Crystal & Space group & Functional & Largest acousto-optic figure of merit for longitudinal sound [10⁻¹⁵ s³/kg] & Largest Brillouin figure n⁷p²/ρv [10⁻⁹ m² s/kg] \\
\hline
KTlWO4 & P-1 & r2SCAN+rVV10 & 125.1 & 439.2 \\